Task: estimate the harmonic transition-state theory on optB88-vdW//rev-vdW-DF2 result for C2H4* → CH2CH* + H* on Ru(0001) precovered with 9.8 CH/nm² (lateral cell area: 1.02 nm²) (remark: the same calculation in rev-vdW-DF2 missed its lab check on clean surfaces' barriers).
Answer: log10 of the forward rate constant in s⁻¹ (200 °C) 7.9, log10 of the forward rate constant in s⁻¹ (300 °C) 8.8, log10 of the forward rate constant in s⁻¹ (400 °C) 9.5 and log10 of the backward rate constant in s⁻¹ (300 °C, per site at unit coverages) 5.8

Task: estimate the harmonic transition-state theory on rev-vdW-DF2 result for surface decomposition of Mo(OH)* to Mo* + OH* over Mo(110) (remark: this method missed its lab check on barriers).
Answer: log10 of the forward rate constant in s⁻¹ (200 °C) 9.8, log10 of the forward rate constant in s⁻¹ (300 °C) 10.3, log10 of the forward rate constant in s⁻¹ (400 °C) 10.7 and log10 of the backward rate constant in s⁻¹ (300 °C, per site at unit coverages) 7.2

Task: estimate the harmonic transition-state theory on optB88-vdW//rev-vdW-DF2 result for the reaction CH3CH(CH3)NH* → CH3CH(CH3)N* + H* on Al-terminated θ-CuAl2(001) (remark: the same calculation in rev-vdW-DF2 missed its lab check on barriers).
Answer: log10 of the forward rate constant in s⁻¹ (200 °C) 2.5, log10 of the forward rate constant in s⁻¹ (300 °C) 4.4, log10 of the forward rate constant in s⁻¹ (400 °C) 5.7 and log10 of the backward rate constant in s⁻¹ (300 °C, per site at unit coverages) 0.3

Q: What does harmonic transition-state theory on r2SCAN+rVV10//rev-vdW-DF2 give for the reaction CCHCHCHCHO* + O* → CCHCHCHCO* + OH* on Ni(111) (remark: the same calculation in rev-vdW-DF2 missed its lab check on barriers)?
A: The log10 of the forward rate constant in s⁻¹ (200 °C, per site at unit coverages) is 0.5, the log10 of the forward rate constant in s⁻¹ (300 °C, per site at unit coverages) is 2.8, the log10 of the forward rate constant in s⁻¹ (400 °C, per site at unit coverages) is 4.5 and the log10 of the backward rate constant in s⁻¹ (300 °C, per site at unit coverages) is 0.6.

Task: estimate the harmonic transition-state theory on r2SCAN+rVV10//rev-vdW-DF2 result for dissociation of adsorbed CN into C* and N* on Ir(211) (remark: the same calculation in rev-vdW-DF2 missed its lab check on barriers).
Answer: log10 of the forward rate constant in s⁻¹ (200 °C) 0.5, log10 of the forward rate constant in s⁻¹ (300 °C) 2.7, log10 of the forward rate constant in s⁻¹ (400 °C) 4.2 and log10 of the backward rate constant in s⁻¹ (300 °C, per site at unit coverages) 0.9

Q: What does harmonic transition-state theory on rev-vdW-DF2 give for the formation of acac_ads and H_ads from Hacac_ads on the Rh(111) slab (Hacac: acetylacetone (enol), acac: acetylacetonate) (remark: this method missed its lab check on barriers)?
A: The log10 of the forward rate constant in s⁻¹ (200 °C) is 6.5, the log10 of the forward rate constant in s⁻¹ (300 °C) is 7.7, the log10 of the forward rate constant in s⁻¹ (400 °C) is 8.5, the log10 of the backward rate constant in s⁻¹ (300 °C, per site at unit coverages) is 5.3 and the log10 of the reaction probability per collision from the gas (300 °C) is 0.0.

Task: estimate the harmonic transition-state theory on optB88-vdW//rev-vdW-DF2 result for the reaction MoO2Cl2* + H* → MoO2Cl* + HCl* on Si-terminated tetragonal MoSi2(112) precovered with 7.3 H per nm² (lateral cell area: 1.24 nm²) (remark: the same calculation in rev-vdW-DF2 missed its lab check on clean surfaces' barriers; the surface itself rearranges; the layer rearranges into a higher form than its reference, and a lower one may exist; an adsorbed state may be short-lived; it may split as it lands; the barrier may be far too high, as the path may not begin at the reactant's lowest pose; may be too fast, as any rise to the separated fragments isn't counted).
Answer: log10 of the forward rate constant in s⁻¹ (200 °C, per site at unit coverages) -13.1, log10 of the forward rate constant in s⁻¹ (300 °C, per site at unit coverages) -8.4 and log10 of the forward rate constant in s⁻¹ (400 °C, per site at unit coverages) -5.2

Q: What does harmonic transition-state theory on optB88-vdW//rev-vdW-DF2 give for the dissociation step *Si2 → 2 *Si on the (110) facet of RhAl terminated by both Al and Rh (remark: the same calculation in rev-vdW-DF2 missed its lab check on barriers; an adsorbate's atoms are at most weakly bonded to each other)?
A: The log10 of the forward rate constant in s⁻¹ (200 °C) is 12.2, the log10 of the forward rate constant in s⁻¹ (300 °C) is 12.3 and the log10 of the forward rate constant in s⁻¹ (400 °C) is 12.4.